Simulation summary

- CoCuSnBi in #156, at the lattice parameters of AuCuSnBi: DFT (PBE) (remark: doubtful) mean Fermi speed 3.651 10⁵ m/s
- B2 ScAl: rev-vdW-DF2 (remark: doubtful) mean Fermi speed 4.515 10⁵ m/s
- NiW2 in Fm-3m: DFT (PBE) (remark: doubtful) mean Fermi speed 3.609 10⁵ m/s
- Ta2ZnSn in #47, (001) biaxial strain, ε = -0.8%: DFT-LDA (remark: doubtful) mean Fermi speed 4.316 10⁵ m/s
- SnAg2Cu in #225, 12 GPa: DFT (r2SCAN) (remark: doubtful) mean Fermi speed 13.13 10⁵ m/s
- hcp Co, (0001) biaxial strain, ε = +1.2%: DFT-LDA (remark: doubtful) mean Fermi speed 3.269 10⁵ m/s
- Ni3Si in #221: DFT (r2SCAN) mean Fermi speed 1.718 10⁵ m/s
- α-MnTe: DFT (PBEsol) mean Fermi speed 3.306 10⁵ m/s, maximum atom-resolved spin moment 3.751 Bohr magnetons [lab value: ordered moment = 5 μB (NiAs type, for Mn)]
- AlBNAs in #156, at the lattice parameters of AlBNP: revTPSS (remark: doubtful) mean Fermi speed 10.12 10⁵ m/s
- TiMoAl2 in #123: PW91 (remark: doubtful) mean Fermi speed 2.964 10⁵ m/s
- CdSe in Fm-3m: DFT (PBE) mean Fermi speed 4.086 10⁵ m/s
- ThSi2 in Fm-3m: LDA (VWN) (remark: doubtful) mean Fermi speed 6.832 10⁵ m/s
- CoAgAl in #107, ε = +1.6% along [001], all other strain components zero: rev-vdW-DF2 mean Fermi speed 4.486 10⁵ m/s, elastic strain energy 1.650 meV atom⁻¹, tension-positive uniaxial stress 2.296 GPa
- In2NSb in #115: DFT (PBE) mean Fermi speed 5.066 10⁵ m/s
- LiIn in #166: DFT (r2SCAN) (remark: doubtful) mean Fermi speed 8.855 10⁵ m/s
- EuSnN2 in #156: DFT (PBE) mean Fermi speed 0.856 10⁵ m/s, maximum atom-resolved spin moment 6.341 Bohr magnetons
- AuAgAl in R3m: TPSS (remark: doubtful) mean Fermi speed 9.608 10⁵ m/s
- Bi3Pb in Cm: WC (remark: doubtful) mean Fermi speed 7.538 10⁵ m/s
- L12 TiPd3 in Pm-3m: DFT (PBEsol) mean Fermi speed 2.539 10⁵ m/s
- PbCdTe2 in #8: rev-vdW-DF2 mean Fermi speed 3.608 10⁵ m/s
- VMoN2 in #123, 3 GPa: DFT-LDA (remark: doubtful) mean Fermi speed 4.028 10⁵ m/s, maximum atom-resolved spin moment 0.000 Bohr magnetons
- CdFeOS in #160, ε = -1.5% along [0001], all other strain components zero: optB88-vdW mean Fermi speed 1.838 10⁵ m/s, spin polarisation near the Fermi level -55.08 %, maximum atom-resolved spin moment 3.308 Bohr magnetons
- NbN in Fm-3m: DFT (PBEsol) (remark: doubtful) mean Fermi speed 8.213 10⁵ m/s
- TaSiC2 in Pmm2: DFT-LDA (remark: doubtful) mean Fermi speed 3.636 10⁵ m/s